Simulation summary

formula, space group, system, method, remark, result
double perovskite Sr2MgWO6, I4/m, "neutral W-on-Mg antisite defect, 40 atoms per supercell, pure elements as reference", GGA-PBE, doubtful, formation enthalpy 4.16 eV
TaNbC2(100) slab, C2/m, 11.1 Å thick, r²SCAN, doubtful: it includes the strain energy of another functional's geometry, specific surface energy 1.55 J/m^2
NbMo2CN2, P3m1, "neutral H interstitial, 24-atom cell", GGA-PBE, -, maximum host-atom displacement Δr_max 0.040 Å
LiAuCuIn, F-43m, -, PBE+D3, -, N(E) within ~0.2 eV of EF 0.258 states/eV per atom; ⟨vF⟩ 12.39 10⁵ m/s
Sn3S2Se4, R3, -, PET-OMat-S+D3(BJ) (machine-learned potential), -, enthalpy of formation -0.43 eV per atom
CrB-type CaSi(001) slab, Cmcm, 9.7 Å thick, GGA-PBE, doubtful: it includes the strain energy of another functional's geometry, specific surface energy 0.76 J/m^2
AgCoAl(100) slab, I4mm, 7.2 Å thick, GGA-PBEsol, -, vacuum work function 4.14 eV
galena (PbS), -, "(110) surface, 18.8 Å thick", LDA, doubtful: it includes the strain energy of another functional's geometry, specific surface energy 0.58 J/m^2
Mo2SSe3, P3m1, "As substituting for S, 1 in 4", PET-OMAD-S (machine-learned potential), doubtful: it includes the strain energy of another functional's geometry, ΔE_sub 1.54 eV
PdSeS(010) slab, Pca2_1, 11.4 Å thick, revPBE, doubtful: it includes the strain energy of another functional's geometry, specific surface energy 0.62 J/m^2
CoCu(11-20) slab, P-6m2, 7.4 Å thick, GGA-PBEsol, -, vacuum work function 4.50 eV
Hf2Sn2S3Se5, Cm, "sheet, 2 layers thick", PBE+D3(BJ), -, effective mass of electrons 0.59 m0
Mg2PtSi, P63/mmc, "(10-10) surface, 3.7 Å film", GGA-PBE, doubtful: it includes the strain energy of another functional's geometry, specific surface energy 1.20 J/m^2
Mg2SnGeO6, R3, -, GW (G₀W₀@PBE), -, calculated band gap 4.43 eV
pyrite-type RuO2(110) slab, -, 5.1 Å thick, GGA-PBE, doubtful: it includes the strain energy of another functional's geometry, specific surface energy 1.65 J/m^2
Hf2ZrCN2, P-3m1, "neutral vacancy on the C sublattice, 24 atoms per supercell, pure elements as reference", MACE-MPA-0 (machine-learned potential), -, formation enthalpy 2.09 eV
BeZrB, -, "(11-20) film, about 8 Å thick (on the ordered crystal's own axes)", GGA-PBEsol, -, vacuum work function 3.83 eV
Sc4AlInN6, Cm, -, GGA-PBEsol, -, enthalpy of formation -1.52 eV per atom
γ-LiAlO2(001) slab, -, 4.7 Å thick, revPBE+D3(BJ), doubtful: it includes the strain energy of another functional's geometry, specific surface energy 2.20 J/m^2
TiSnSe4, P2/m, -, PBE+D3(BJ), -, "cell length a 5.842 Å; b 3.637 Å; c-axis lattice parameter 6.580 Å; volumetric mass density 5.731 g/cm^3; average nearest-neighbor distance ⟨dNN⟩ 2.596 Å; ∠(a, c) of the conventional cell 90.27 degrees"
PtCuAl4, P4/mmm, -, SCAN, -, N(E) within ~0.4 eV of EF 0.332 states/eV per atom
Ta2Hf2CN3, P-6m2, -, r²SCAN, -, N(E) within ~0.4 eV of EF 0.295 states/eV per atom
beta-GaS, P6_3/mmc, "sheet, 1 monolayer", revPBE+D3(BJ), -, electron affinity (EA) 3.58 eV
orthorhombic NiGe, Pnma, "(100) surface, 8.0 Å film", GGA-PBE, -, vacuum work function 4.61 eV